Simulation summary

With DFT-HSE06, we obtain for near-interfacial oxygen vacancy in the SiO2/Si(111) system (at a depth of 3.3 Å in amorphous SiO2 from interface 1, 2-fold coordinated by Si) (remark: one site in one model; shallow levels aren't counted) a charge state of lowest formation energy over the whole Si band gap of 0.00 e.